DFT results

In-Ga-Zn oxide (amorphous, 2:1:3 metal atomic ratio), Zn atom (neighbours O at 1.99, 2.02 and 2.06 Å; H at 1.61 Å; nearest metal Zn at 2.69 Å; 1.61 Å from the defect) at an O vacancy holding one H (charge -1; as H on metal; the missing O was bonded to 2 In and 2 Zn; nearest metals In at 1.4 Å, In at 2.3 Å, Zn at 2.4 Å, Zn at 3.1 Å and Zn at 3.1 Å) by DFT (r2SCAN) (remark: such values missed their lab check; a learned potential made the glass; it may ionize in a larger cell; metals trap two of the electrons, and in HSE06 such forms are almost never as stable as charge +1) -> QCC C_Q for Zn-67 -20.0 MHz, EFG asymmetry parameter η 0.75
amorphous Ga-Zn-O with Ga:Zn = 1:1, Zn atom (bonded to 4 O; to 5 O without the defect; 2.61 Å from the defect) at an O vacancy (charge +2; the missing O was bonded to 2 Ga and 2 Zn; nearest metals Ga at 1.8 Å, Ga at 2.0 Å, Zn at 2.1 Å, Zn at 2.6 Å and Zn at 3.4 Å) by HSE06 on r2SCAN geometries (remark: such values missed their lab check; a learned potential made the glass) -> QCC C_Q for Zn-67 22.4 MHz
amorphous Ga-Zn-O with Ga:Zn = 1:5, Zn atom (bonded to 4 O at 1.86 to 2.22 Å), defect-free, melt-quenched sample 5 by DFT (r2SCAN) (remark: such values missed their lab check; a learned potential made the glass) -> QCC C_Q for Zn-67 -40.4 MHz, EFG asymmetry parameter η 0.34
amorphous Ga-Zn-O with Ga:Zn = 1:2, Zn atom (neighbours O at 1.87, 1.98, 1.99 and 2.22 Å; nearest metal Zn at 2.72 Å; 3.55 Å from the defect) at interstitial H (charge +1; as a hydroxyl; nearest metals Zn at 2.4 Å, Zn at 2.5 Å, Zn at 2.6 Å, Zn at 3.2 Å and Zn at 3.2 Å) by DFT (r2SCAN) (remark: such values missed their lab check; a learned potential made the glass) -> QCC C_Q for Zn-67 27.8 MHz, EFG asymmetry parameter η 0.69
In-Ga-Zn oxide (amorphous, 5:1:3 metal atomic ratio), Zn atom (bonded to 4 O; 3.43 Å from the defect) at an O vacancy holding two H (charge 0; as two H on metals; the missing O was bonded to 2 In, 1 Ga and 1 Zn; nearest metals Zn at 2.1 Å, Ga at 2.1 Å, In at 2.2 Å, In at 2.3 Å and In at 3.4 Å) by HSE06 on r2SCAN geometries (remark: such values missed their lab check; a learned potential made the glass) -> QCC C_Q for Zn-67 -29.1 MHz
amorphous In-Zn-O with In:Zn = 1:3, Zn atom (bonded to 5 O; to 4 O without the defect; 2.73 Å from the defect) at an O vacancy (charge +2; the missing O was bonded to 1 In and 3 Zn; nearest metals Zn at 2.3 Å, In at 2.3 Å, Zn at 2.6 Å, Zn at 2.7 Å and Zn at 2.7 Å) by DFT (r2SCAN) (remark: such values missed their lab check; a learned potential made the glass) -> QCC C_Q for Zn-67 25.4 MHz, EFG asymmetry parameter η 0.49
In-Ga-Zn oxide (amorphous, 1:3:2 metal atomic ratio), Zn atom (bonded to 4 O; 3.95 Å from the defect) at an O vacancy (charge 0; the missing O was bonded to 1 In, 2 Ga and 1 Zn; nearest metals In at 1.6 Å, Ga at 2.0 Å, Zn at 2.1 Å, Ga at 2.2 Å and Zn at 3.6 Å) by LAK on r2SCAN geometries (remark: such values missed their lab check; a learned potential made the glass) -> QCC C_Q for Zn-67 41.3 MHz
In-Ga-Zn oxide (amorphous, 2:3:1 metal atomic ratio), Zn atom (bonded to 4 O; 2.84 Å from the defect) at interstitial H (charge -1; as a hydroxyl; nearest metals Ga at 2.4 Å, Ga at 2.8 Å, Zn at 2.8 Å, In at 2.9 Å and In at 3.1 Å) by HSE06 on r2SCAN geometries (remark: such values missed their lab check; a learned potential made the glass; it may ionize in a larger cell; metals trap two of the electrons, and in HSE06 such forms are almost never as stable as charge +1; includes a lasting rearrangement of the glass) -> QCC C_Q for Zn-67 18.2 MHz
amorphous In-Ga-Zn oxide (In:Ga:Zn = 2:1:1), Zn atom (bonded to 4 O at 1.92 to 2.10 Å), defect-free, quenched sample 8 by HSE06 on r2SCAN geometries (remark: such values missed their lab check; a learned potential made the glass) -> QCC C_Q for Zn-67 27.2 MHz
In-Ga-Zn oxide (amorphous, 3:1:1 metal atomic ratio), Zn atom (bonded to 4 O at 1.89 to 2.10 Å), defect-free, melt-quenched sample 5 by HSE06 on r2SCAN geometries (remark: such values missed their lab check; a learned potential made the glass; the sign means little, as η is near 1) -> QCC C_Q for Zn-67 31.4 MHz
In-Ga-Zn oxide (amorphous, 1:1:2 metal atomic ratio), Zn atom (bonded to 5 O at 1.97 to 2.26 Å), defect-free, melt-quenched sample 8 by DFT (r2SCAN) (remark: such values missed their lab check; a learned potential made the glass) -> QCC C_Q for Zn-67 28.3 MHz, EFG asymmetry parameter η 0.52
amorphous In-Zn-O with In:Zn = 1:2, Zn atom (bonded to 4 O; 3.14 Å from the defect) at an O vacancy (charge +2; the missing O was bonded to 2 In and 2 Zn; nearest metals Zn at 1.9 Å, In at 1.9 Å, Zn at 2.0 Å, In at 2.5 Å and Zn at 3.0 Å) by DFT (r2SCAN) (remark: such values missed their lab check; a learned potential made the glass) -> QCC C_Q for Zn-67 12.1 MHz, EFG asymmetry parameter η 0.78